First-principles data

Crystal & Symmetry & System & Method & ²⁷Al quadrupolar coupling constant [MHz] & Spin density integrated over the atom's Voronoi cell [electrons] \\
\hline
wurtzite AlN & P63mc & Ge on Al's site next to interstitial N, charge +1, spin 1/2, about Cs symmetry, nucleus: Al with 4 N at 1.84 to 1.88 Å, 2.54 Å from the atom with the most spin, mean of 2 alike & r2SCAN on HSE06 geometries & 9.72 & 0.025 \\
alpha-Al2O3 & R-3c & Ag on Al's site, charge +1, spin 1/2, about C1 symmetry, nucleus: Al with 6 O at 1.82 to 1.99 Å, 2.85 Å from the atom with the most spin & PBEsol on HSE06 geometries & -2.16 & -0.002 \\